Calculated properties

| Compound | Case | Functional | Remark | Decimal logarithm of the defect diffusivity in cm²/s for surface migration along [001] at 300 °C | Decimal logarithm of the thickness-weighted surface mass diffusivity δD in cm³/s at 100 °C, [001] direction, in the stoichiometric crystal | Decimal logarithm of the thickness-weighted surface mass diffusivity δD in cm³/s at 300 °C, [001] direction, in the stoichiometric crystal | Decimal logarithm of the thickness-weighted surface mass diffusivity δD in cm³/s at 400 °C, [001] direction, in the stoichiometric crystal |
|---|---|---|---|---|---|---|---|
| Al adatom on RhAl(110) (CsCl prototype, Al/Rh termination) | unreconstructed surface | PBEsol + transition-state theory with r2SCAN vibrations | the same calculation in r2SCAN missed its lab check on pure metals' adatoms | -8.1 | -31.4 | -23.8 | -21.7 |